DFT results

Task: estimate the DFT-r2SCAN result for hexagonal HfZrPd$_4$In$_2$ in P-6m2, No. 187.
Answer: interband ε2 (3 eV) 16 and interband ε2 (5 eV) 9.1

Q: What does DFT-r2SCAN give for rhombohedral Ti$_2$Pd$_2$Sn in R-3m, No. 166?
A: The interband ε2 (0.5 eV) is 38, the interband ε2 (0.75 eV) is 31, the interband ε2 (1 eV) is 31, the interband ε2 (1.25 eV) is 26, the interband ε2 (1.5 eV) is 24 and the interband ε2 (2 eV) is 26.

Q: What does DFT-r2SCAN give for Zr2PdZn6 in P-3m1?
A: The interband ε2 (3 eV) is 11 and the interband ε2 (5 eV) is 10.

Task: estimate the DFT-r2SCAN result for SrPt2SnSi in P4/nmm.
Answer: interband ε2 (0.5 eV) 44, interband ε2 (0.75 eV) 38, interband ε2 (1 eV) 34, interband ε2 (1.25 eV) 35, interband ε2 (1.5 eV) 23 and interband ε2 (2 eV) 15

Task: estimate the DFT-r2SCAN result for tetragonal Pd$_6$BiTe in P4/mmm, No. 123.
Answer: interband ε2 (3 eV) 12 and interband ε2 (5 eV) 6.7

Q: What does DFT-r2SCAN give for Ag2Pd14Te9 in I4/m?
A: The interband ε2 (0.5 eV) is 83, the interband ε2 (0.75 eV) is 50, the interband ε2 (1 eV) is 44, the interband ε2 (1.25 eV) is 36, the interband ε2 (1.5 eV) is 30 and the interband ε2 (2 eV) is 16.

Task: estimate the DFT-r2SCAN result for tetragonal Sr$_2$Ag$_3$InGa$_4$ in P-4m2, No. 115.
Answer: interband ε2 (3 eV) 8.9 and interband ε2 (5 eV) 4.5

Q: What does DFT-r2SCAN give for Y3Sc in P-6m2?
A: The interband ε2 (3 eV) is 9.8 and the interband ε2 (5 eV) is 4.0.

Q: What does r²SCAN+rVV10 give for orthorhombic KAg$_3$Br$_6$ in Cmmm, No. 65?
A: The interband ε2 (0.5 eV) is 23, the interband ε2 (0.75 eV) is 5.2, the interband ε2 (1 eV) is 6.5, the interband ε2 (1.25 eV) is 3.2, the interband ε2 (1.5 eV) is 2.9 and the interband ε2 (2 eV) is 2.2.

Task: estimate the DFT-r2SCAN result for YCu8Al4 in I4/mmm.
Answer: interband ε2 (0.5 eV) 105, interband ε2 (0.75 eV) 55, interband ε2 (1 eV) 50, interband ε2 (1.25 eV) 34, interband ε2 (1.5 eV) 25 and interband ε2 (2 eV) 13

Q: What does DFT-r2SCAN give for orthorhombic Pt$_6$AuZn$_5$ in Immm, No. 71?
A: The interband ε2 (3 eV) is 11 and the interband ε2 (5 eV) is 6.7.

Q: What does DFT-r2SCAN give for trigonal Sc$_2$ZrIr$_2$ in P-3m1, No. 164?
A: The interband ε2 (0.5 eV) is 21, the interband ε2 (0.75 eV) is 14, the interband ε2 (1 eV) is 13, the interband ε2 (1.25 eV) is 13, the interband ε2 (1.5 eV) is 12 and the interband ε2 (2 eV) is 25.

Q: What does DFT-r2SCAN give for Ba2SrYO4 in P2/m?
A: The interband ε2 (3 eV) is 0.38 and the interband ε2 (5 eV) is 1.1.

Task: estimate the DFT-r2SCAN result for tetragonal LaCuAsP in I4/mmm, No. 139.
Answer: interband ε2 (0.5 eV) 13, interband ε2 (0.75 eV) 19, interband ε2 (1 eV) 15, interband ε2 (1.25 eV) 9.6, interband ε2 (1.5 eV) 11 and interband ε2 (2 eV) 11

Task: estimate the r²SCAN+rVV10 result for monoclinic BaPd$_2$BiSb in P2$_1$/m, No. 11.
Answer: interband ε2 (3 eV) 8.3 and interband ε2 (5 eV) 7.6

Task: estimate the DFT-r2SCAN result for orthorhombic NbW$_{14}$Mo in Cmmm, No. 65.
Answer: interband ε2 (0.5 eV) 21, interband ε2 (0.75 eV) 25, interband ε2 (1 eV) 21, interband ε2 (1.25 eV) 23, interband ε2 (1.5 eV) 26 and interband ε2 (2 eV) 26

Q: What does DFT-r2SCAN give for orthorhombic LaYPd$_2$ in Amm2, No. 38?
A: The interband ε2 (3 eV) is 10 and the interband ε2 (5 eV) is 8.1.

Task: estimate the DFT-r2SCAN result for BaFe2Ga9 in P6/mmm.
Answer: interband ε2 (3 eV) 22 and interband ε2 (5 eV) 9.0

Task: estimate the DFT-r2SCAN result for cubic ZrCu$_4$In in F-43m, No. 216.
Answer: interband ε2 (3 eV) 11 and interband ε2 (5 eV) 12

Q: What does DFT-r2SCAN give for orthorhombic CaPtGa in Pnma, No. 62?
A: The interband ε2 (3 eV) is 12 and the interband ε2 (5 eV) is 6.1.

Q: What does DFT-r2SCAN give for tetragonal V$_2$WRu in P4/mmm, No. 123?
A: The interband ε2 (0.5 eV) is 62, the interband ε2 (0.75 eV) is 126, the interband ε2 (1 eV) is 60, the interband ε2 (1.25 eV) is 45, the interband ε2 (1.5 eV) is 37 and the interband ε2 (2 eV) is 38.

Task: estimate the DFT-r2SCAN result for tetragonal YAlSn$_2$ in P4/mmm, No. 123.
Answer: interband ε2 (3 eV) 13 and interband ε2 (5 eV) 6.8

Task: estimate the DFT-r2SCAN result for tetragonal LaNi$_2$GaSn in P4/nmm, No. 129.
Answer: interband ε2 (3 eV) 9.9 and interband ε2 (5 eV) 8.3

Task: estimate the DFT-r2SCAN result for tetragonal Ba$_2$MgPt$_4$In$_3$ in P-4m2, No. 115.
Answer: interband ε2 (0.5 eV) 64, interband ε2 (0.75 eV) 39, interband ε2 (1 eV) 29, interband ε2 (1.25 eV) 29, interband ε2 (1.5 eV) 20 and interband ε2 (2 eV) 12